DFT results

crystal; case; method; remark; quadrupole coupling eQVzz/h of ²⁷Al [MHz]; field-gradient asymmetry η
corundum (Al2O3); complex of a calcium-on-aluminum substitution and a carbon-on-aluminum substitution, charge -3, spin 1/2, about C1 symmetry, nucleus: Al with 3 O at 1.77 to 1.86 Å and 1 C at 2.04 Å, 2.04 Å from the atom with the most spin; HSE06 hybrid DFT; the sign means little, as η is near 1; 6.24; 0.96